Calculated properties

Calculations on ThCrB4 (space group Pbam) with r2SCAN yield an electronic DOS at the Fermi energy of 0.22 per eV per atom.
Calculations on Sc3Te (space group Cmcm) with r2SCAN yield an electronic DOS at the Fermi energy of 0.73 per eV per atom.